Simulation summary

According to DFT-PBEsol, SiO2 (silica) in No. 63 ((100)-plane biaxial strain: -0.5%) has a mean electron mass of 0.62 electron masses. As measured, SiO2 (amorphous) has an electron mass of 0.5 m_e (film, tunnelling effective mass, thermally grown thin oxide, Fowler-Nordheim tunnelling). According to DFT (LDA), Zn5Se4Te in I-4m2 has a mean electron mass of 0.08 electron masses. At the SCAN level, Al3In2Sc3N8 in No. 8 (+2.25% biaxial strain parallel to (010), zero out-of-plane strain) shows a mean electron mass of 1.34 electron masses. According to DFT-PBEsol, GaInN2 in No. 156 ([0001]–[1-100] shear strain: +3.6%) (remark: doubtful: the gap is so narrow that the bands may be inverted) has a mean electron mass of 0.05 electron masses.